## Sc10Ge3Te3 (P-62m), Zr substituting for Sc (next to 3 Ge, 10 Sc and 2 Te), 1 in 20
PBEsol results
substitution energy: 0.2 eV

## YScAl4N6 (Pm)
PBEsol results
volume: 10 Å³/atom

## rhombohedral As1 In1 Se1 Zn1 (R3m, rhombohedral)
PBEsol results
volume: 25 Å³/atom

## orthorhombic Ni5 P2 Sr1 (010) (Immm, orthorhombic), film thickness 12.9 Å
PBEsol results
work function: 3.7 eV

## tetragonal Co1 Pd2 Sc3 (P4/mmm, tetragonal), point defect Ni_Co, 1 out of 4
PBEsol results
remark: doubtful
net spin moment of the cell: 1.371 μB

## orthorhombic Ga2 Ir1 La1 Pt1 (Cmme, orthorhombic)
PBEsol results
density of states within about 0.4 eV of the Fermi level: 0.518 states/eV per atom

## Al1 Ta1 Ti1 W1, (110) surface slab, slab thickness of about 12 Å
WC results
density of states within about 0.2 eV of the Fermi level: 0.778 states/eV per atom

## tetragonal Cd1 Se2 Sn1 (110) (P4/mmm, tetragonal), film thickness 8.7 Å
r2SCAN results
remark: doubtful: it includes the strain energy of another functional's geometry
surface energy: 0.3 J/m2